Si–O bond cleavage in Si(CH₃)₃-OSi(OH)₃ (silylated oxide or low-k film cluster model) by H₂PO₄⁻ in aqueous solution, with 3 extra water molecules treated explicitly, 1 mol L⁻¹ etchant, direct pathway involving no adduct
functional: ωB97M-V/C-PCM//B3LYP-D4
remark: this method missed its lab check; the change with temperature is unreliable
per-bond log10 TST rate (rate in s⁻¹) for 1 M etchant at T = 80 °C: -6.2
per-bond log10 TST rate (rate in s⁻¹) for 1 M etchant at T = 160 °C: -4.5

HF₂⁻-mediated Ge–Si bond scission in the SiGe model cluster Ge(SiH₃)₂F-SiH₃ in water, with 3 extra water molecules treated explicitly, 1 mol L⁻¹ etchant, direct pathway involving no adduct
functional: ωB97M-V/C-PCM//B3LYP-D4
remark: this method missed its lab check; the change with temperature is unreliable; ωB97M-V's barriers for Ge and SiGe are far above those from measured etch rates
per-bond log10 TST rate (rate in s⁻¹) for 1 M etchant at T = 80 °C: -11.2

H₃PO₄-assisted hydrolysis of the Si–O bond in the SiO₂ cluster model Si(OH)₂F-OSi(OH)₃ in aqueous solution, with 3 extra explicit water molecules and 1 M etchant, via an associative route
functional: LC-ωPBE-D3(BJ)/SMD//B3LYP-D4
remark: this method missed its lab check; the change with temperature is unreliable
per-bond log10 TST rate (rate in s⁻¹) for 1 M etchant at T = 80 °C: 3.4
per-bond log10 TST rate (rate in s⁻¹) for 1 M etchant at T = 160 °C: 2.8

the aqueous cleavage of the Si-Si bond of SiH2(OH)-SiH2CH3 (a cluster model of carbon-doped silicon) by OH⁻, 3 further explicit waters, etchant at 1 mol/L, associative path
functional: DLPNO-CCSD(T)/CBS//B3LYP-D4 plus ωB97M-V/SMD solvation
remark: this method missed its lab check; the change with temperature is unreliable
per-bond log10 TST rate (rate in s⁻¹) for 1 M etchant at T = 80 °C: 3.4

aqueous cleavage of the Ge-Ge bond of Ge(GeH3)(OH)2-GeH3 (a cluster model of germanium) by HF with H3O⁺, extra explicit H2O: 3, etchant: 1 mol/L, preassociated, mechanism: associative
functional: PBE0-D3(BJ)/SMD//B3LYP-D4
remark: this method missed its lab check; the change with temperature is unreliable; ωB97M-V's barriers for Ge and SiGe are far above those from measured etch rates
common logarithm of the transition-state theory (TST) rate per bond per second with 1 molar pre-associated etchant at 80 °C: -9.9

H₃O⁺-assisted cleavage of the Ge–O bond by HF in water for the Ge(OH)₃-OGe(OH)₃ cluster model of GeO₂, extra explicit H2O: 3, etchant: 1 mol/L, preassociated, mechanism: associative
functional: ωB97M-V/C-PCM//B3LYP-D4
remark: this method missed its lab check; the change with temperature is unreliable
common logarithm of the transition-state theory (TST) rate per bond per second with 1 molar pre-associated etchant at 80 °C: 3.2

reaction of SiF₃-OPO(OH)₂ (phosphosilicate glass model cluster) with liquid water to break the Si–O bond, 3 additional explicit water molecules, pure water, associative mechanism
functional: PBE0-D3(BJ)/SMD//B3LYP-D4
remark: this method missed its lab check; the change with temperature is unreliable
common logarithm of the transition-state theory (TST) rate per bond per second in pure water at 80 °C: 9.8
common logarithm of the transition-state theory (TST) rate per bond per second in pure water at 160 °C: 10.4

solution-phase Si-Si bond oxidation of SiH₂(SiH₃)-SiH₃ (Si cluster model, oxidizer: H₂SO₅, solvent: water), 3 additional explicit water molecules, 1 M preassociated etchant, single-step oxidation
functional: ωB97M-V/C-PCM//B3LYP-D4
remark: this method missed its lab check; the change with temperature is unreliable
common logarithm of the transition-state theory (TST) rate per bond per second with 1 molar pre-associated etchant at 80 °C: -9.9
common logarithm of the transition-state theory (TST) rate per bond per second with 1 molar pre-associated etchant at 130 °C: -8.1

the aqueous cleavage of the Si-O bond of Si(CH3)3-OSi(OH)3 (a cluster model of a silylated oxide or low-k film) by two HF, 3 further explicit waters, etchant at 1 mol/L, its parts already together, direct path with no adduct
functional: PBE0-D3(BJ)/SMD//B3LYP-D4
remark: this method missed its lab check; the change with temperature is unreliable
common logarithm of the transition-state theory (TST) rate per bond per second with 1 molar pre-associated etchant at 80 °C: -3.1

Si-Si cleavage step of SiGe etching by aqueous HF (modeled with the SiH₂(OH)-Si(GeH₃)₃ cluster), with 3 extra explicit water molecules and 1 M etchant, via an associative route
functional: PBE0-D3(BJ)/SMD//B3LYP-D4
remark: this method missed its lab check; the change with temperature is unreliable
per-bond log10 TST rate (rate in s⁻¹) for 1 M etchant at T = 80 °C: 1.5

aqueous-phase hydrolysis of the In-P linkage by water in the In(OH)₂(H₂O)-PH₂ cluster representing InP, 3 extra explicit H2O, pure water, hydrolysis reaction
functional: LC-ωPBE-D3(BJ)/SMD//B3LYP-D4
remark: this method missed its lab check; the change with temperature is unreliable; rough, as its top isn't a saddle; the metal has fewer neighbors than in many solids, so may react far more easily than its film; the metal may hold too few waters; ωB97M-V's barriers on metals are below measured ones
common logarithm of the transition-state theory (TST) rate per bond per second in pure water at 80 °C: -2.5
common logarithm of the transition-state theory (TST) rate per bond per second in pure water at 160 °C: -1.0

wet-etch step in which liquid water breaks the Si-C bond of Si(OH)₃-CH₂SiH₃ (cluster model for SiC or SiCO), 3 additional explicit water molecules, pure water, associative mechanism
functional: PBE0-D3(BJ)/SMD//B3LYP-D4
remark: this method missed its lab check; the change with temperature is unreliable
common logarithm of the transition-state theory (TST) rate per bond per second in pure water at 80 °C: -14.6
common logarithm of the transition-state theory (TST) rate per bond per second in pure water at 160 °C: -11.2

aqueous cleavage of the Si-H bond of Si(OH)-H on an edge of a ten-atom cage cut from silicon and capped with H, as on a (100) face (a cluster model of silicon) by HF2⁻, with 3 extra explicit water molecules and 1 M etchant, via an associative route
functional: PBE0-D3(BJ)/SMD//B3LYP-D4
remark: this method missed its lab check; the change with temperature is unreliable
per-bond log10 TST rate (rate in s⁻¹) for 1 M etchant at T = 80 °C: 0.4

reaction in which H₂O₂ in water oxidizes the germanium–tin bond of the GeSn model cluster GeH₃-SnH₃, etchant conc. 1 M, single-step oxidation, 3 added explicit H₂O
functional: LC-ωPBE-D3(BJ)/SMD//B3LYP-D4
remark: this method missed its lab check; the change with temperature is unreliable
per-bond log10 TST rate (rate in s⁻¹) for 1 M etchant at T = 80 °C: -15.2

HF-assisted hydrolysis of the Si–O bond in the SiO₂ cluster model Si(OH)₂F-OSiH₃ in aqueous solution, with 3 extra explicit water molecules and 1 M etchant, via an associative route
functional: PBE0-D3(BJ)/SMD//B3LYP-D4
remark: this method missed its lab check; the change with temperature is unreliable
per-bond log10 TST rate (rate in s⁻¹) for 1 M etchant at T = 80 °C: 1.2

the aqueous cleavage of the Zr-O bond of ZrF3-OZr(OH)3 (a cluster model of ZrO2) by H2O2 (keeping its O-O bond), 3 further explicit waters, etchant at 1 mol/L, a path on which the metal first binds the new group
functional: r2SCAN-D4/SMD//B3LYP-D4
remark: this method missed its lab check; the change with temperature is unreliable; the metal has fewer neighbors than in many solids, so may react far more easily than its film; the metal may hold too few waters; ωB97M-V's barriers on metals are below measured ones; forms with a further bridge, which can be much lower, were left out
per-bond log10 TST rate (rate in s⁻¹) for 1 M etchant at T = 80 °C: 6.1

cleavage of the Si–N bond of the silicon nitride cluster model Si(NHSiH₃)₂F-NHSiH₃ by NH₃ in aqueous solution, with 3 extra explicit water molecules and 1 M etchant, via an associative route
functional: r2SCAN-D4/SMD//B3LYP-D4
remark: this method missed its lab check; the change with temperature is unreliable; ωB97M-V's Si-N barriers are far below those from measured etch rates
per-bond log10 TST rate (rate in s⁻¹) for 1 M etchant at T = 80 °C: -0.1

Si–O bond cleavage by H2O in the hafnium silicate cluster Si(OH)₃-OHf(OH)₃ in aqueous solution, 3 additional explicit water molecules, pure water, associative mechanism
functional: PBE0-D3(BJ)/SMD//B3LYP-D4
remark: this method missed its lab check; the change with temperature is unreliable; the metal has fewer neighbors than in many solids, so may react far more easily than its film; the metal may hold too few waters; forms with a further bridge, which can be much lower, were left out
common logarithm of the transition-state theory (TST) rate per bond per second in pure water at 80 °C: 1.3
common logarithm of the transition-state theory (TST) rate per bond per second in pure water at 160 °C: 3.2

aqueous-phase H₃O⁺-promoted hydrolysis of the Si–N linkage in a Si(NHSiH₃)(OSiH₃)(OH)-NHSiH₃ cluster representing silicon oxynitride, with 3 extra explicit water molecules and 1 M etchant, via an associative route
functional: ωB97M-V/C-PCM//B3LYP-D4
remark: this method missed its lab check; the change with temperature is unreliable; ωB97M-V's Si-N barriers are far below those from measured etch rates
per-bond log10 TST rate (rate in s⁻¹) for 1 M etchant at T = 80 °C: 3.2
per-bond log10 TST rate (rate in s⁻¹) for 1 M etchant at T = 160 °C: 2.8

Si–Si bond scission by aqueous HF₂⁻ in Si(GeH₃)₂(OH)-SiH₃ (SiGe cluster model), with 3 extra explicit water molecules and 1 M etchant, via an associative route
functional: r2SCAN-D4/SMD//B3LYP-D4
remark: this method missed its lab check; the change with temperature is unreliable
per-bond log10 TST rate (rate in s⁻¹) for 1 M etchant at T = 80 °C: 0.1

reaction Si(SiH₃)₂(OH)-SiH₃ + HF₂⁻ (Si-Si cleavage, aqueous, Si cluster model), with 3 extra explicit water molecules and 1 M etchant, via an associative route
functional: r2SCAN-D4/SMD//B3LYP-D4
remark: this method missed its lab check; the change with temperature is unreliable; rough, as its top isn't a saddle
per-bond log10 TST rate (rate in s⁻¹) for 1 M etchant at T = 80 °C: 0.2

aqueous Si(CH₃)₃-NHSiH₃ + H₃PO₄ reaction (Si–N cleavage, SiCN cluster model), with 3 extra water molecules treated explicitly, 1 mol L⁻¹ etchant, direct pathway involving no adduct
functional: PBE0-D3(BJ)/SMD//B3LYP-D4
remark: this method missed its lab check; the change with temperature is unreliable; ωB97M-V's Si-N barriers are far below those from measured etch rates
per-bond log10 TST rate (rate in s⁻¹) for 1 M etchant at T = 80 °C: 3.8
per-bond log10 TST rate (rate in s⁻¹) for 1 M etchant at T = 160 °C: 3.6

aqueous-phase oxidation of the germanium–hydrogen bond of GeH(GeH₃)₂-H, a cluster representing germanium, by peroxyacetic acid, etchant conc. 1 M, single-step oxidation, 3 added explicit H₂O
functional: ωB97M-V/C-PCM//B3LYP-D4
remark: this method missed its lab check; the change with temperature is unreliable; B3LYP-D4 and ωB97M-V disagree, so the saddle may be misplaced; probably too high, as this functional overestimates saddles with a long O-O bond; ωB97M-V's barriers for Ge and SiGe are far above those from measured etch rates
per-bond log10 TST rate (rate in s⁻¹) for 1 M etchant at T = 80 °C: -9.6

the aqueous cleavage of the Ge-O bond of Ge(OGeH3)(OH)2-OGeH3 (a cluster model of GeO2) by HCl, 3 further explicit waters, etchant at 1 mol/L, its parts already together, associative path
functional: LC-ωPBE-D3(BJ)/SMD//B3LYP-D4
remark: this method missed its lab check; the change with temperature is unreliable
common logarithm of the transition-state theory (TST) rate per bond per second with 1 molar pre-associated etchant at 80 °C: 7.7